Simulation summary

1. H2O adsorbed on Rh(111) with an O precoverage of 11.9 nm⁻², lateral cell area: 1.01 nm²: r2SCAN+rVV10//rev-vdW-DF2 (remark: the same calculation in rev-vdW-DF2 missed its lab check on clean surfaces; the slab's lower magnetic state isn't used) ΔE_ads (negative for stable adsorption) -0.89 eV, ΔE_ads relative to the clean surface (positive = weaker adsorption) -0.24 eV
2. β-Si3N4(0001) with 6.0 NH2/nm² and 6.0 NH/nm², band of the bend of CH bonded to two C and Hf (mixed with the C-C stretch of CH bonded to two C and Hf; the 3rd highest in wavenumber of 5 such; 2 modes per cell) at the reacting site after the step N-H* + HfCp(NMe2)3 → N-Hf(C5H5)(NMe2)2* + HNMe2, A_cell = 1.5 nm²: DFT (PBEsol) (remark: not checked against measurements; the product may have lower forms) infrared intensity I⊥ (per cell, field perpendicular to the surface plane) 12 km/mol
3. O vacancy near the interface of the (001) face of monoclinic HfO2 on amorphous SiO2, 0.6 Å into the amorphous SiO2 from interface 1, total charge 0, reaction: the O vacancy + H2 → 2 H on its cations: HSE06 + transition-state theory with a kT/h prefactor (remark: one path at one site in one model; a lower spin state wasn't relaxed; not checked against measurements) decadic logarithm of the forward rate constant in 1/s, corrected for zero-point energy, at 125 °C 7.2, decadic logarithm of the forward rate constant in 1/s, corrected for zero-point energy, at 400 °C 9.8, decadic logarithm of the ZPVE-corrected rate constant of the reverse reaction in s⁻¹ at 125 °C -11.1, decadic logarithm of the ZPVE-corrected rate constant of the reverse reaction in s⁻¹ at 400 °C -1.1
4. D022 HfAl3 (No. 139), D0_22 structure: PBEsol + Boltzmann transport (remark: the same calculation in r2SCAN missed its lab check) a-axis phonon-limited resistivity at 673 K 23.7 micro-ohm cm, electron-phonon resistivity at 673 K along [001] 25.4 micro-ohm cm, directionally averaged electron-phonon resistivity at 673 K 24.2 micro-ohm cm
5. OH-terminated amorphous SiO2 (4.1 OH nm⁻²), surface O atom (bonded to Si; accepting an H bond from N, accepting an H bond from O; 0.4 Å below the adsorbate-free surface's top heavy atom) beside reacted SiMe3(NEt2) (turned into C7H20NSi (with H from the slab, with no bond to the surface)), areal coverage of 0.69 per square nanometer: PBEsol ΔSCF on r2SCAN+rVV10 geometries (remark: its lab check passed, but had no case like this; one small patch, and a learned potential made the glass; the surface is metastable, as it has a lower form; other products may be lower) O 1s XPS binding energy referred to the vacuum level of the surface before adsorption and calibrated to a single measured peak 535.95 eV, ΔBE(O 1s) vs. the substrate peak -2.21 eV
6. interstitial C at the coincidence interface of Si-terminated CoSi2(111) with bcc Ta(110), one solute atom per 1.22 nm², matched at 5:8 surface cells, rotated by 24.7°, Ta strained by 0.5% and -1.5%: RPBE (remark: the same calculation in r2SCAN missed its lab check; an idealized interface, with no sites tried inside the Ta; the conductor would break within itself first) Rice-Wang embrittlement energy per solute atom, signed negative for embrittlers and positive for cohesion enhancers, solute ending up on the Ta fracture surface -0.68 eV
7. polar o-phase (Pca21) ZrO2 (111) layer between two grounded V-terminated VN (111) contacts, 6-cation-layer single-domain film, rock-salt VN electrodes strained to match it, atomically abrupt interfaces, polarization relative to the cubic fluorite phase, layers counted from the interface at the tail of the polarization vector: r2SCAN+rVV10 (remark: not checked against measurements; the electrode is strained by up to 6.5%; an electrode reconstructed; the film became distorted at an interface) average cation Bader charge in cation layer 1 2.37 e, average cation Bader charge in cation layer 2 2.67 e, average cation Bader charge in cation layer 3 2.68 e, average cation Bader charge in cation layer 4 2.68 e, average cation Bader charge in cation layer 5 2.68 e, average cation Bader charge in cation layer 6 2.29 e
8. low-density a-InGaZnO4 (ρ = 4.75 g/cm³), O atom (bonded to 2 Ga and 1 Zn at 1.83 to 1.94 Å), quenched structure 3, no defects: HSE06 on r2SCAN geometries (remark: such values missed their lab check; a learned potential made the glass) C_Q(¹⁷O) 4.74 MHz
9. gas-phase reaction W(NtBu)2H(NMe2) → W(NtBu)2 + HNMe2: transition-state theory on ωB97M(2)//PBE0-D3(BJ) (remark: not checked against measurements; the saddle lies below the separated products) log10(k∞/s⁻¹) at 200 °C -18.1, log10(k∞/s⁻¹) at 300 °C -11.7, log10(k∞/s⁻¹) at 400 °C -7.2
10. SiCl4/graphene (freestanding), adsorbed as the whole molecule, 0.77 per square nanometre: r2SCAN+rVV10 minimum non-bonding separation of adsorbate Cl from surface C 3.49 Å, maximum adsorption-induced Si–Cl bond length change 0.001 Å
11. fcc-Ir(111)/C40-VSi2(0001) interface, listed bottom to top, 3:1 surface-cell match, strain ≤ 2%, close-packed rows parallel: DFT (r2SCAN) (remark: an idealized interface) areal Bader charge density of the bottom Ir -8.8 e/nm², net Bader charge per unit area on the top VSi2 8.8 e/nm²
12. SiH2Cl2 adsorbed on Co/Si-terminated CoSi(100) precovered with 20.5 Co per nm², 1.17 nm² cell: r2SCAN+rVV10//rev-vdW-DF2 (remark: the same calculation in rev-vdW-DF2 missed its lab check on clean surfaces; the energy of spin polarization is rev-vdW-DF2's; it may split as it lands; the slab's lower magnetic state isn't used) ΔE_ads (negative for stable adsorption) -0.97 eV